DFT results

Formula  Space group  System  Functional  Remark  Result
gas-phase reaction MoOCl4 + HOSiH2OSiH2OH → Mo(OSiH2OSiH2OH)(OH)Cl4  -  second reactant: a molecular model of a pair of neighbouring silanols; surface modeled: silica  PW6B95-D3(BJ)//ωB97X-D3(BJ)  not checked against measurements  reaction enthalpy at 298 K 6.2 kJ/mol
amorphous InZnO_x (In/Zn = 1/2)  -  H atom (neighbours Zn at 1.76 Å (which has 3 O), In at 1.92 Å (4 O), Zn at 1.94 Å (4 O); nearest O at 2.58 and 2.70 Å) at an O vacancy holding one H (charge +1; as H on metal; the missing O was bonded to 1 In and 2 Zn; nearest metals Zn at 1.9 Å, In at 2.0 Å, Zn at 2.0 Å, In at 3.2 Å and Zn at 3.3 Å)  r2SCAN meta-GGA  such values missed their lab check, which had only other elements; a learned potential made the glass  quadrupole coupling C_Q of ²H -0.042 MHz; field-gradient asymmetry η 0.78
α-quartz SiO2  P3221  interstitial F, in its lowest form at each charge  HSE06 hybrid DFT  the supercell may bias an open shell's anisotropy; it may have changed its form; not checked against measurements  transition level above the valence band top at -2% biaxial strain in the (001) plane (0/-1) 2.034 eV
amorphous InGaO_x (In/Ga = 2/1)  -  In atom (neighbours O at 2.10, 2.14, 2.17, 2.19, 2.22 and 2.46 Å; nearest metal In at 3.15 Å; 2.83 Å from the defect) at interstitial H (charge +1; as a hydroxyl; nearest metals Ga at 2.5 Å, Ga at 2.6 Å, In at 2.7 Å, In at 2.8 Å and In at 2.9 Å)  r2SCAN meta-GGA  such values missed their lab check, which had only other elements; a learned potential made the glass; the sign means little, as η is near 1  quadrupole coupling C_Q of ¹¹⁵In 201 MHz; field-gradient asymmetry η 0.96
Al7InN8  Cm, #8  interstitial chromium (Cr_i), alloy with ordered site occupancies  r²SCAN with HSE06 band edges  a lower state may be missing; a further charge may be stable  highest stable charge 3 e; lowest stable charge 0.00 e
isolated neutral N–Pb diatomic system  -  energies in the center-of-mass system, collision at zero impact parameter, lowest state found  scalar-relativistic MP2  not checked against measurements; lacks spin-orbit coupling, which matters here  distance of closest approach (at 1 eV) 1.576 Å; distance of closest approach (at 3 eV) 1.501 Å; distance of closest approach (at 10 eV) 1.356 Å; distance of closest approach (at 30 eV) 1.171 Å; distance of closest approach (at 100 eV) 0.927 Å; distance of closest approach (at 300 eV) 0.702 Å
hafnium oxide  Pca2_1, #29  aluminum–fluorine defect pair (Al_Hf–F_O), lowest-energy configuration for each charge state  r2SCAN meta-GGA  not checked against measurements  relaxation volume (charge -2, Fermi level at the valence band top) -2.6 Å³; relaxation volume (charge -2, Fermi level at the conduction band bottom) -6.1 Å³; slope of the formation energy with tensile biaxial strain in the (001) plane (charge -2, Fermi level at the valence band top) -11 meV/%; slope of the formation energy with tensile strain under uniaxial stress along [100] (charge -2, Fermi level at the valence band top) 32 meV/%
clean Cu(111)  -  C atom (bonded to 2 O and C) of intact adsorbed CF3COOH, surface coverage 1.14 nm⁻²  r²SCAN ΔSCF on r²SCAN+rVV10 geometries  not checked against measurements  core-level C 1s binding-energy shift (relative to C bonded to 2 O and C in gaseous CF3COOH, after adding the adsorbate-free surface's work function) -3.74 eV; initial-state part of the C 1s shift (relative to C bonded to 2 O and C in gaseous CF3COOH, after adding the adsorbate-free surface's work function) 0.72 eV; final-state (screening) part of the C 1s shift (relative to C bonded to 2 O and C in gaseous CF3COOH, after adding the adsorbate-free surface's work function) -4.46 eV
surface-fluorinated β-Ga2O3(010), 11.6 F nm⁻²  -  reaction Ga(N2H4)* + N2H4(g) → Ga(N2H4)2* at a top Ga atom (originally bonded to 3 F and 2 O), lateral cell area of 1.37 nm²  HSE06-D3(BJ)//r²SCAN+rVV10  not checked against measurements; a state may be metastable; the surface is metastable, as it has a lower form  reaction energy of the ligand's uptake -1.19 eV
aqueous Si–O cleavage reaction between NH2OH (reacting at its O site) and Si(OSiH3)3-OH (a molecular model of SiO2)  -  3 extra explicit H2O, [etchant] = 1 M, associative pathway  PBE0-D3(BJ)/SMD//B3LYP-D4  this method missed its lab check  Gibbs energy barrier at 25 °C (largest rise from the reactants or any minimum reached first) 82.5 kJ/mol; log10 of the Eyring rate per bond in s⁻¹ (25 °C, 1 mol/L of etchant) -1.7
hydrogen interstitial near the heterointerface of an amorphous Al2O3 film on amorphous InGa3Zn2O8  -  on the a-InGa3Zn2O8 side, 4.0 Å from interface 1, bonds: 1 O at charge +1, 1 Ga and 1 Zn at charge -1  r2SCAN meta-GGA  one site in one model; shallow levels aren't counted  stable charge across the gap of amorphous InGa3Zn2O8 1 e
P at the (11-22)[1-100] symmetric tilt grain boundary in hcp Ru  -  substituting for Ru 2.3 Å from the boundary plane, one solute atom per 0.95 nm²  r2SCAN meta-GGA  this method missed its lab check  segregation energy from a substitutional site in bulk Ru (negative if bound) -0.06 eV
Mo(NH3)F3*-to-Mo(NH2)(HF)F2* conversion on Mo/N-terminated beta-Mo2N(001)  -  -  harmonic transition-state theory on RPBE//rev-vdW-DF2  -  log10 of the forward rate constant in s⁻¹ (200 °C) 0.8; log10 of the forward rate constant in s⁻¹ (300 °C) 2.7; log10 of the forward rate constant in s⁻¹ (400 °C) 4.0; log10 of the backward rate constant in s⁻¹ (300 °C) 11.2
gallium phosphide  -  native gallium interstitial (Ga_i), charge 0, spin 1/2, about Cs symmetry, nucleus: Ga with 3 P at 2.38 to 2.62 Å and 4 Ga at 2.67 to 2.76 Å, part of the defect, 2.67 Å from the atom with the most spin  HSE06 hybrid DFT  this charge is never the stable one; the state is in doubt  net spin on the atom (in its Voronoi cell) 0.048 electrons; net s spin on the atom (in its PAW sphere) 0.002 electrons; net p spin on the atom (in its PAW sphere) 0.041 electrons; net d spin on the atom (in its PAW sphere) 0.002 electrons
slab model of the monoclinic ZrO2 (100) surface (P21/c, free-standing, 6 cation layers)  -  bare slab, in-plane cell relaxed, areas from the unrelaxed cell  r²SCAN+rVV10  not checked against measurements  mean cation Bader charge in cation layer 1 (counted from the surface, mean of both faces) 2.58 e; mean cation Bader charge in cation layer 2 (counted from the surface, mean of both faces) 2.66 e; mean cation Bader charge in cation layer 3 (counted from the surface, mean of both faces) 2.67 e
Ag at the coincidence interface between Ru(0001) and β-Si3N4(0001)  -  one impurity atom per 1.58 nm², near-coincidence match of 25:3 surface cells, in-plane rotation 30°, misfit accommodated by straining Si3N4 2.6% and 2.6%  r2SCAN meta-GGA  this method missed its lab check; an idealized interface, with no sites tried inside the Si3N4; may not be fully relaxed  Rice-Wang change in the work of separation per solute atom (negative if embrittling) (solute on the Ru fracture surface) -0.38 eV; change in the work of separation per area (solute on the Ru fracture surface) -0.04 J/m²
disilicon dinitride oxide  Cmc2_1, #36  oxygen–vacancy defect pair (O_N–V_N), charge -1, spin 1/2, about C1 symmetry, nucleus: Si with 1 O at 1.65 Å, 2 N at 1.75 to 1.77 Å and 1 Si at 2.25 Å, 2.25 Å from the atom with the most spin  HSE06 hybrid DFT  the isotropic part lacks core polarization  isotropic ²⁹Si hyperfine coupling a 23.5 MHz; axial ²⁹Si hyperfine coupling b (A∥ = a + 2b) -2.98 MHz
amorphous InZnO_x (In/Zn = 5/1)  -  In atom (with a share of the trapped electrons; neighbours O at 2.08, 2.20, 2.21 and 2.28 Å; nearest metal Zn at 2.98 Å; 2.12 Å from the defect) at an O vacancy (charge 0; the missing O was bonded to 4 In; nearest metals In at 2.0 Å, In at 2.1 Å, In at 2.3 Å, In at 2.4 Å and In at 3.5 Å)  r²SCAN ΔSCF  not checked against measurements; a learned potential made the glass; it may ionize in a larger cell  core-level In 3d binding-energy shift (relative to its element's mean in the defect-free film) -0.60 eV
a-InGaZnO (In:Ga:Zn = 3:1:1)  -  In atom (bonded to 6 O at 2.11 to 2.37 Å), non-defective cell, melt-quench realization 4  r2SCAN meta-GGA  such values missed their lab check, which had only other elements; a learned potential made the glass  quadrupole coupling C_Q of ¹¹⁵In 165 MHz; field-gradient asymmetry η 0.38
silicon  -  boron–cobalt defect pair (B_Si–Co_i), charge 0, spin 1, about C3v symmetry, nucleus: Si with 1 B at 2.09 Å and 3 Si at 2.39 Å, 4.26 Å from the atom with the most spin  HSE06 hybrid DFT  -  net spin on the atom (in its Voronoi cell) -0.002 electrons; net s spin on the atom (in its PAW sphere) -0.001 electrons; net p spin on the atom (in its PAW sphere) -0.002 electrons; net d spin on the atom (in its PAW sphere) 0.001 electrons
gaseous ZrCpCl  -  name: chloro(cyclopentadienyl)zirconium  ωB97X-D3(BJ)  -  Hirshfeld charge on the Zr atom 0.42 e; Hirshfeld charge on the cyclopentadienyl ligand -0.12 e; Hirshfeld charge on the Cl atom -0.29 e; Hirshfeld spin population on the Zr atom 1.71; Hirshfeld spin population on the cyclopentadienyl ligand 0.26; Hirshfeld spin population on the Cl atom 0.03
one nickel atom incorporated on the cobalt sublattice of CoSi2 at 0.7 Å below the silicon-terminated (111) face  -  -  RPBE on rescaled rev-vdW-DF2 geometries  the same calculation in rev-vdW-DF2 missed its lab check on pure metals; the thin clean slab is slightly more stable with its upper planes slid  substitution energy (Ni taken from ferromagnetic solid Ni, Co returned to ferromagnetic solid Co) -0.12 eV; segregation energy (from the like site 3.8 Å deep, negative if this site is favored) -0.13 eV
gallium nitride  -  interstitial chlorine (Cl_i), at the lowest point of the migration energy curve  HSE06 hybrid DFT  a rival form or path lies close; not checked against measurements  lowest principal value of the elastic dipole (positive if it expands the crystal) (charge +1, Fermi level at the valence band top) 15.3 eV; middle principal value of the elastic dipole (positive if it expands the crystal) (charge +1, Fermi level at the valence band top) 22.7 eV; highest principal value of the elastic dipole (positive if it expands the crystal) (charge +1, Fermi level at the valence band top) 31.7 eV
InGaZnO4 in a low-density amorphous state at 4.75 g/cm³  -  O atom (bonded to 1 In and 2 Ga at 1.86 to 2.13 Å), non-defective cell, melt-quench realization 3  HSE06 on r²SCAN geometries  such values missed their lab check; a learned potential made the glass  quadrupole coupling C_Q of ¹⁷O 6.18 MHz
rutile magnesium fluoride  -  lithium at the magnesium position (Li_Mg)  HSE06 hybrid DFT  not checked against measurements  zero phonon line (electron capture at charge 0) 8.55 eV; relaxation energy (electron capture at charge 0) 1.73 eV; mean phonon energy (electron capture at charge 0) 54 meV; lower bound on the Huang Rhys factor (electron capture at charge 0) 32.1; classical barrier to nonradiative capture (electron capture at charge 0) 6.74 eV; emission peak if radiative (electron capture at charge 0) 6.82 eV
1L-GeS in the SnS-type phase  -  εxx = εyy = -2%, non-polar configuration with a and b of the polar phase  HSE06 on r²SCAN+rVV10 geometries  not checked against measurements  energy relative to the polar form 735.14 meV per 4-atom cell
oxygen vacancy (V_O) close to the interface between amorphous HfO2 and amorphous SiO2  -  5.5 Å into the amorphous HfO2 from interface 1, total charge 0, reaction: the O vacancy + H2 → 2 H on its cations  r2SCAN meta-GGA  one path at one site in one model; only H's modes are counted; not checked against measurements  zero-point correction to the forward barrier (with hydrogen) -0.017 eV; zero-point correction to the forward barrier (with deuterium) -0.012 eV; zero-point correction to the reverse barrier (with hydrogen) -0.051 eV; zero-point correction to the reverse barrier (with deuterium) -0.036 eV; zero-point correction to the reaction energy (with hydrogen) 0.035 eV; zero-point correction to the reaction energy (with deuterium) 0.025 eV
loss of Br⁺ from gas-phase GeF2Br2⁺ leaving neutral GeF2Br  -  -  ωB97M-V//ωB97X-D3(BJ)  not checked against measurements  dissociation energy at 0 K 3.74 eV
C_O close to the interface of the a-SiO2/a-InGaZnO4 heterostructure, model no. 2  -  at a depth of 6.6 Å in amorphous InGaZnO4 from interface 1  r2SCAN meta-GGA  one site in one model; one charge is only metastable; the glass itself may hold the carrier; includes a wider rearrangement of the stack; an unsure charge correction; the same calculation in HSE06 missed its lab check  transition level above valence band of amorphous InGaZnO4 (+4/-2) 1.73 eV
fivefold-coordinated site on GaF3(01-12)  -  reaction Ga* + 3 F* + 3 Hhfac(g) → Ga vacancy + Ga(hfac)3(g) + 3 HF(g) at a top Ga atom (originally bonded to 5 F), lateral cell area of 2.01 nm²  ωB97M-V//r²SCAN+rVV10  r2SCAN+rVV10 missed its lab check on which materials etch  overall reaction energy per atom removed 2.95 eV
wurtzite AlN  P63mc  Ni on Al's site, neutral, 3 unpaired electrons, 1e20 defects/cm³, averaged over directions  HSE06 (partly with r²SCAN force constants) + T-matrix and Boltzmann transport  the same calculation in r2SCAN missed its lab check; leaves out scattering by the defect's spin or reorientation  lattice thermal conductivity at 300 K (with only the defect's mass change) 218 W/(m K); lattice thermal conductivity at 300 K (with only the defect's force-constant change) 292 W/(m K)
perovskite SrTiO3 with 4 Ba for Sr in 8 formula units  -  one quasi-random cell, (001) film clamped to the lattice of SrRuO3, space group P42mc  DD-PBE0 on r²SCAN+rVV10 geometries  not checked against measurements; for one orientation of the dopants  calculated band gap 3.33 eV